According to DFT-HSE06, a neutral O vacancy in InGeAsO6 (P312) has a vacancy-induced change in total magnetic moment of 0.00 μB.
According to DFT-r2SCAN, hexagonal CsLaAu2Bi2 (P6_3/mmc) has a compression modulus of 35 GPa.
At the DFT-r2SCAN level, orthorhombic CdZnSeS (P222_1) shows a formation energy of -0.8 eV atom⁻¹.
At the r2SCAN+rVV10 level, monoclinic CsMgScSe2S (P2/m) shows a total magnetic moment per atom of 0.0 μ_B/atom.
At the DFT-r2SCAN level, orthorhombic LaRu2AsN (Cmcm) shows a theoretical density of 8.83 g/cm^3, a decomposition energy (negative if stable) of 27 meV/atom, a cohesive energy of 5.59 eV atom⁻¹ and a density of states at the Fermi energy of 0.48 per eV per atom.
According to DFT-r2SCAN, the (111) surface of beta1-Cu3Al (Fm-3m) has an E_surf of 1.8 J m⁻².
According to DFT-r2SCAN, Sr6C32F7 (R3) has a compression modulus of 86 GPa.
According to DFT-r2SCAN, ReB2-type RuB2 (P63/mmc) has a formation energy of -0.3 eV atom⁻¹.
At the r2SCAN+rVV10 level, rhombohedral NaAl2TaN4 (R-3m) shows a calculated minimum direct energy gap of 1.56 eV.
At the DFT-r2SCAN level, a (101)-oriented surface of tetragonal Zn2SiS4 (I-42m) (remark: on (101), next to S and Zn) shows an energy barrier for dissociating gaseous H2 on the surface (r²SCAN) of 0.7 eV, a dissociation barrier of adsorbed H2 (r2SCAN) of 0.79 eV, a r2SCAN TS energy for H2 dissociation relative to the gas-phase molecule and clean surface of 0.70 eV and an E_FS(H2 dissociation, adjacent fragments, r²SCAN) of 0.55 eV.
According to r2SCAN+DMFT at 600 K, tetragonal Sr2MnO3I (P4/nmm) (double counting: following, kelvin: 600) has a proportion of states on the magnetic ions at the poorer edge of the DMFT band gap, defined as 0 if the gap is absent or set by a broad band of 58 %.
At the DFT-r2SCAN level, tetragonal Ni17CuSn4TeSe3 (P4mm) (remark: the magnetic order is undecided) shows a total magnetic moment per atom of 0.0 μ_B/atom.
According to DFT-r2SCAN, monoclinic Ca3CdTe4O16 (P2) has an elastic shear modulus of 44 GPa and a modulus of elasticity of 116 GPa.
At the DFT-r2SCAN level, Sr3AlHO4 (I4/mcm) shows a formation energy of -2.8 eV atom⁻¹.
At the DFT-r2SCAN level, cubic Ho5Zr3Ir2Al2 (F-43m) (remark: 4f moments left out) shows a highest magnetic moment on any atom of 0.54 μB, a volume magnetization μ_0M of 0.12 T, an abs((N_↑ − N_↓)/(N_↑ + N_↓)) at E_F of 10 % and a min(E_non-FM) − E_FM of 8 meV per magnetic atom.
According to DFT-r2SCAN, a (103)-oriented surface of tetragonal HfZr2O6 (P4_2/nmc) has an ionization energy of 7.0 eV.